First-principles data

Ba3CaRh8In4 in R-3m | SevenNet-l3i5 (machine-learned potential) | Voigt–Reuss–Hill shear modulus 11.55 GPa | Hill-averaged Young's modulus 32.07 GPa | elastic tensor component C11 96.45 GPa | elastic tensor component C12 71.13 GPa | elastic tensor component C13 12.39 GPa | elastic tensor component C33 72.31 GPa
tetragonal Al2 Nb1 W12 in I4/m | SevenNet-l3i5 (machine-learned potential) | Voigt–Reuss–Hill shear modulus 77.65 GPa | Hill-averaged Young's modulus 212.8 GPa | elastic tensor component C11 378.4 GPa | elastic tensor component C12 204.4 GPa | elastic tensor component C13 234.1 GPa | elastic tensor component C33 365.1 GPa
monoclinic Ag3 Ga2 La1 O6 in C2/m | DFT-PBEsol | Voigt–Reuss–Hill shear modulus 37.95 GPa | Hill-averaged Young's modulus 103.3 GPa | highest Γ-point phonon frequency of the simulation cell 640.9 cm^-1 | Poisson's ratio (Voigt–Reuss–Hill average) 0.361 | polycrystalline longitudinal sound velocity 4.992 km/s | polycrystalline transverse sound velocity 2.328 km/s
orthorhombic ordered Ti3Mo0.5W0.5Si4 in Cmmm | MACE-MPA-0 (machine-learned potential) | Voigt–Reuss–Hill shear modulus 60.19 GPa | Hill-averaged Young's modulus 161.5 GPa | highest Γ-point phonon frequency of the simulation cell 376.9 cm^-1 | ΔH_mix relative to Ti3MoSi4 (Pmmm) and Ti3WSi4 (Pmmm) -1.589 meV atom⁻¹ | Poisson's ratio (Voigt–Reuss–Hill average) 0.342 | polycrystalline longitudinal sound velocity 6.654 km/s
tetragonal ordered Ba0.5Sr0.5Ga3Al0.75In0.25 in I4mm | PET-OMat-S (machine-learned potential) | Voigt–Reuss–Hill shear modulus 23.81 GPa | Hill-averaged Young's modulus 61.02 GPa | highest Γ-point phonon frequency of the simulation cell 292.4 cm^-1 | ΔH_mix relative to BaSrGa6Al2 (P4mm) and BaSrGa6In2 (P4mm) -0.753 meV atom⁻¹ | Poisson's ratio (Voigt–Reuss–Hill average) 0.281 | polycrystalline longitudinal sound velocity 3.838 km/s
monoclinic Ag1 Au1 S4 Sn1 Sr1 in C2 | PET-OMat-S+D3(BJ) (machine-learned potential) | Voigt–Reuss–Hill shear modulus 11.10 GPa | Hill-averaged Young's modulus 30.28 GPa | highest Γ-point phonon frequency of the simulation cell 347.8 cm^-1 | ΔH_mix relative to SrAu2SnS4 (I222) and SrAg2SnS4 (I222) 3.832 meV atom⁻¹ | Poisson's ratio (Voigt–Reuss–Hill average) 0.364 | polycrystalline longitudinal sound velocity 3.056 km/s
monoclinic In3 La2 Rh2 in C2/m | MACE-MPA-0 (machine-learned potential) | Voigt–Reuss–Hill shear modulus 24.47 GPa | Hill-averaged Young's modulus 65.86 GPa | Poisson's ratio (Voigt–Reuss–Hill average) 0.346 | polycrystalline longitudinal sound velocity 3.544 km/s | polycrystalline transverse sound velocity 1.721 km/s | Debye temperature derived from elastic moduli 200.2 K
K4NiPdTe4 in C2/m | DFT-PBEsol | Voigt–Reuss–Hill shear modulus 10.04 GPa | Hill-averaged Young's modulus 26.57 GPa | highest Γ-point phonon frequency of the simulation cell 251.4 cm^-1 | ΔH_mix relative to K2PdTe2 (Immm) and K2NiTe2 (Immm) -0.956 meV atom⁻¹ | Poisson's ratio (Voigt–Reuss–Hill average) 0.323 | polycrystalline longitudinal sound velocity 2.940 km/s
Au4C6Se3S3 in P1 | PET-OMAD-S (machine-learned potential) | Voigt–Reuss–Hill shear modulus 14.13 GPa | Hill-averaged Young's modulus 35.99 GPa | highest Γ-point phonon frequency of the simulation cell 1469 cm^-1 | Poisson's ratio (Voigt–Reuss–Hill average) 0.273 | polycrystalline longitudinal sound velocity 2.590 km/s | polycrystalline transverse sound velocity 1.447 km/s
tetragonal ordered BaMnAl2.5In0.5 in I4/mmm | DFT-r2SCAN | Voigt–Reuss–Hill shear modulus 47.36 GPa | Hill-averaged Young's modulus 115.5 GPa | ΔH_mix relative to BaMnAl3 (Pm-3m) and BaMnIn3 (Pm-3m) 32.70 meV atom⁻¹ | Poisson's ratio (Voigt–Reuss–Hill average) 0.220 | polycrystalline longitudinal sound velocity 5.290 km/s | polycrystalline transverse sound velocity 3.170 km/s
Pt3Pd7 in C2/m | EAM (force field) | Voigt–Reuss–Hill shear modulus 61.77 GPa | Hill-averaged Young's modulus 171.0 GPa | Poisson's ratio (Voigt–Reuss–Hill average) 0.385 | polycrystalline longitudinal sound velocity 4.671 km/s | polycrystalline transverse sound velocity 2.024 km/s | Debye temperature derived from elastic moduli 278.2 K
orthorhombic Ge1 Hf2 Si2 Ti1 Zr3 in Amm2 | PET-MAD-S 1.6 (machine-learned potential) | Voigt–Reuss–Hill shear modulus 65.80 GPa | Hill-averaged Young's modulus 166.8 GPa | highest Γ-point phonon frequency of the simulation cell 320.3 cm^-1 | ΔH_mix relative to Zr3Ti3GeSi2 (P-62m) and Zr3Hf3GeSi2 (P-62m) 2.449 meV atom⁻¹ | Poisson's ratio (Voigt–Reuss–Hill average) 0.267 | polycrystalline longitudinal sound velocity 5.147 km/s